{"formula": "La2ZnPdO6", "sg": "R-3", "xc": "optB86b-vdW", "remark": "doubtful: it includes the strain energy of another functional's geometry", "formation energy per atom [eV/atom]": -2.42}
{"formula": "C3Ge2Pb5", "sg": "I-4m2", "xc": "DFT-r2SCAN", "atomic volume [Å³/atom]": 23.6}
{"formula": "ordered SrS0.2Se0.8", "sg": "I4/mmm", "xc": "MACE-MPA-0 (machine-learned potential)", "softest optical mode frequency at q = 0 (negative if unstable) [cm^-1]": 44.47}
{"formula": "LuCuSi", "sg": "P63mc", "case": "+3% biaxial strain in the (0001) plane", "xc": "DFT-r2SCAN", "a-axis lattice constant [angstrom]": 4.234, "c-axis length [angstrom]": 6.767, "density [g/cm³]": 8.429, "mean distance to the closest neighbouring atom [angstrom]": 2.599, "d_min(Si–first shell) [angstrom]": 2.498, "distance from silicon to the furthest atom in its first coordination sphere [angstrom]": 2.498}
{"formula": "RuCo8", "sg": "I4/mmm", "xc": "PBEsol+DMFT", "largest local d moment surviving at long times in the paramagnet [Bohr magnetons]": 0.700, "maximum instantaneous local moment of a d shell [Bohr magnetons]": 1.621, "quasiparticle mass enhancement": 2.134}
{"formula": "Ag2HgSiOTe3", "sg": "Cm", "xc": "HSEsol+SOC", "softest optical mode frequency at q = 0 (negative if unstable) [cm^-1]": 21.17}
{"formula": "LiBeP", "sg": "P4/nmm", "xc": "DFT (LDA)", "conduction-band effective mass [m_e]": 0.33}
{"formula": "Ag2Au3Cu", "sg": "C2/m", "xc": "PET-MAD-S 1.6 (machine-learned potential)", "formation energy per atom [eV/atom]": -0.02}
{"formula": "C4Si2TaTi5", "sg": "P3m1", "xc": "DFT-PBEsol", "bulk modulus [GPa]": 208}
{"formula": "Cd5PbSe6", "sg": "C2/m", "case": "lattice fixed to that of PbSn5Se6", "xc": "DFT-r2SCAN", "remark": "doubtful: a control may not isolate what it is meant to, or may not be quite as described", "softest optical mode frequency at q = 0 (negative if unstable) [cm^-1]": -49.84}
{"formula": "CuSnO3", "sg": "Pnma", "xc": "SevenNet-l3i5 (machine-learned potential)", "atomic volume [Å³/atom]": 11.3}
{"formula": "MgO2", "sg": "Pa-3", "case": "-4.5% biaxial strain in the (001) plane", "xc": "DFT-HSE06", "atomic volume [Å³/atom]": 8.8}